| Formula | Space group | Theory | Calculated bandgap [eV] | expt. |
|---|---|---|---|---|
| C28H37N3O9 | P1 | r²SCAN+rVV10 | 2.19 | - |
| C16H30NiO6 | P-1 | DFT-HSE06 | 3.96 | - |
| Sn<sub>2</sub>InBiS<sub>5</sub> | Cmc2<sub>1</sub> | DFT-HSE06 | 1.71 | - |
| NbLiO<sub>3</sub> | C2/m | DFT-HSE06 | 5.17 | NbLiO3 (R3c): band gap 4.0 eV (approximate value) |
| Fr2NaCaF6 | Fm-3m | DFT-HSE06 | 0.00 | - |
| VAg<sub>3</sub>F<sub>8</sub> | C222 | DFT-r2SCAN | 0.14 | - |
| BaMnSn2Br8 | P-1 | DFT-HSE06 | 3.67 | - |
| Pd<sub>5</sub>Sr<sub>2</sub>Sb<sub>3</sub> | Ibam | DFT-r2SCAN | 0.00 | - |
| Ga<sub>4</sub>Se<sub>3</sub> | Pnnm | DFT-HSE06 | 1.21 | - |
| CrRh<sub>2</sub>Si | I4/mmm | DFT-HSE06 | 0.00 | - |
| BaAl2Ge2 | I4/mmm | DFT-HSE06 | 0.00 | - |
| ScTaIr2Sb2 | Pmn21 | DFT-r2SCAN | 0.86 | - |
| AuF | Pnma | DFT-HSE06 | 0.19 | - |
| Hg3PaSe2Br6 | C2/m | DFT-HSE06 | 0.69 | - |
| Y<sub>6</sub>C<sub>3</sub>SeS<sub>2</sub> | C2/m | DFT-HSE06 | 0.41 | - |
| C4O8N8Cl4 | P21/c | DFT-HSE06 | 2.60 | - |